compound & symmetry & system & theory & defect formation energy [eV] \\
\hline
Cd5Hg2Se7 & P1 & neutral native Hg interstitial, relative to the pure elements, supercell of 28 atoms & DFT (PBEsol) & 1.76 \\